Computed values

1. amorphous Al2O3 surface bearing 7.2 OH groups per nm², reaction O-H* + Ru(EtCp)(dmpd) → O-Ru(EtCp)* + Hdmpd (Ru(EtCp)(dmpd) = (2,4-dimethylpentadienyl)(ethylcyclopentadienyl)ruthenium), 1.11 nm² cell, gas at 10 Pa: transition-state theory on ωB97M-V//r²SCAN+rVV10 (remark: r2SCAN+rVV10 missed its lab check on sticking probabilities; crowded by its periodic images; one patch of a glass that a learned potential made; the slab has a lower form) Arrhenius activation energy of the reaction from the adsorbed state at 250 °C 1.35 eV, log10 of the rate constant from the adsorbed state in s⁻¹ at 250 °C -1.3, lg(k_rev/s⁻¹), T = 250 °C 9.4, log10 of the reaction probability per impingement at T = 250 °C -7.8
2. amorphous SiO2 surface bearing 4.1 OH groups per nm², reaction O-H* + HfCl4 → O-HfCl3* + HCl at a full inhibitor layer of 2,2,6,6-tetramethyl-3,5-heptanedione (enol) (bound by Hthd + OH* → C11H19O2* + H2O; 1.4 per nm²), less one molecule per cell,, 1.45 nm² cell, gas at 10 Pa: transition-state theory on HSE06-D3(BJ)//r²SCAN+rVV10 (remark: not checked against measurements; one patch of a glass that a learned potential made; the slab has a lower form; with estimated vibrations) Arrhenius activation energy of the reaction from the adsorbed state at 250 °C 0.51 eV, log10 of the rate constant from the adsorbed state in s⁻¹ at 250 °C 8.2, lg(k_rev/s⁻¹), T = 250 °C 12.3, Arrhenius activation energy for product desorption into the gas phase at 250 °C 0.28 eV, log10 of the first-order rate constant for desorption of the gaseous product in s⁻¹ at 250 °C 12.9, log10 of the reaction probability per impingement at T = 250 °C 0.0
3. bare W(110) surface, reaction Ru(EtCp)2 → C14H17Ru* + H* (by C-H scission; Ru(EtCp)2 = bis(ethylcyclopentadienyl)ruthenium) at a full inhibitor layer of pyridine (bound by pyridine → C5H4N* + ½ H2; 4.7 per nm²), less one molecule per cell,, 1.48 nm² cell, gas at 10 Pa: transition-state theory on optB88-vdW//r²SCAN+rVV10 (remark: not checked against measurements; the inhibitors move aside, over an unknown barrier; with estimated vibrations) Arrhenius activation energy of the reaction from the adsorbed state at 250 °C 1.09 eV, log10 of the rate constant from the adsorbed state in s⁻¹ at 250 °C 2.1, lg(k_rev/s⁻¹), T = 250 °C 6.1, log10 of the reaction probability per impingement at T = 250 °C -6.0
4. a-Si3N4 slab terminated by NH2 (4.3 nm⁻²) and NH (4.3 nm⁻²), reaction Mo(CO)6 → Mo(CO)5* + CO at a full inhibitor layer of trichloro(propyl)silane (bound by Si(nPr)Cl3 + H* → SiC3H7Cl2* + HCl; 2.6 per nm²), 1.16 nm² cell, gas at 10 Pa: transition-state theory on ωB97M-V//r²SCAN+rVV10 (remark: not checked against measurements; its edge-sharing tetrahedra may be unusually reactive; one patch of a glass that a learned potential made; the slab has a lower form; with estimated vibrations) Arrhenius activation energy of the reaction from the adsorbed state at 250 °C 2.34 eV, log10 of the rate constant from the adsorbed state in s⁻¹ at 250 °C -10.3, lg(k_rev/s⁻¹), T = 250 °C 4.0, log10 of the reaction probability per impingement at T = 250 °C -21.2
5. bare Ru(0001) surface, reaction Hf(OiPr)4 → C12H27HfO4* + H* (by C-H scission; Hf(OiPr)4 = tetraisopropoxohafnium) at a full inhibitor layer of (dimethylamino)trimethylsilane (bound by SiMe3(NMe2) → SiC5H14N* + ½ H2; 1.9 per nm²), less one molecule per cell,, 1.57 nm² cell, gas at 10 Pa: transition-state theory on rev-vdW-DF2//r²SCAN+rVV10 (remark: not checked against measurements; with estimated vibrations) Arrhenius activation energy of the reaction from the adsorbed state at 250 °C 0.82 eV, log10 of the rate constant from the adsorbed state in s⁻¹ at 250 °C 5.2, lg(k_rev/s⁻¹), T = 250 °C 5.8, log10 of the reaction probability per impingement at T = 250 °C -0.4
6. amorphous HfO2 surface bearing 6.7 OH groups per nm², reaction O-H* + HfCpCl3 → O-Hf(C5H5)Cl2* + HCl (HfCpCl3 = trichloro(cyclopentadienyl)hafnium) at a full inhibitor layer of (dimethylamino)trimethylsilane (bound by SiMe3(NMe2) + H* → SiC3H9* + C2H7N; 2.5 per nm²), less one molecule per cell,, 1.19 nm² cell, gas at 10 Pa: transition-state theory on rev-vdW-DF2//r²SCAN+rVV10 (remark: not checked against measurements; one patch of a glass that a learned potential made; with estimated vibrations) Arrhenius activation energy of the reaction from the adsorbed state at 250 °C 1.07 eV, log10 of the rate constant from the adsorbed state in s⁻¹ at 250 °C 3.8, lg(k_rev/s⁻¹), T = 250 °C 10.9, log10 of the reaction probability per impingement at T = 250 °C -6.7
7. bare (100) face of TiN, reaction [C5H7O2]* + Mo(NMe2)4 → NMe2* + [C5H7O2]Mo(NMe2)3* (Mo(NMe2)4 = tetrakis(dimethylamido)molybdenum) at a full inhibitor layer of acetylacetone (enol) (bound by Hacac → C5H7O2* + ½ H2; 3.4 per nm²), less one molecule per cell,, 1.78 nm² cell, gas at 10 Pa: transition-state theory on optB88-vdW//r²SCAN+rVV10 (remark: not checked against measurements; an unconfirmed saddle; other bonds change too; with estimated vibrations) Arrhenius activation energy of the reaction from the adsorbed state at 250 °C 2.47 eV, log10 of the rate constant from the adsorbed state in s⁻¹ at 250 °C -15.8, lg(k_rev/s⁻¹), T = 250 °C -2.0, log10 of the one-way (forward) rate per site in s⁻¹ at 250 °C, with no reverse reaction -23.4
8. bare Cu(111) surface, reaction PhPO3H2 → C6H6O3P* + H* (by O-H scission; PhPO3H2 = phenylphosphonic acid), 0.88 nm² cell, gas at 10 Pa: transition-state theory on r²SCAN+rVV10 (remark: this method missed its lab check on sticking probabilities) Arrhenius activation energy of the reaction from the adsorbed state at 250 °C 0.34 eV, log10(A / s⁻¹) for the reaction from the adsorbed state at 250 °C 13.0, log10 of the rate constant from the adsorbed state in s⁻¹ at 250 °C 9.7, lg(k_rev/s⁻¹), T = 250 °C 3.8, log10 of the reaction probability per impingement at T = 250 °C 0.0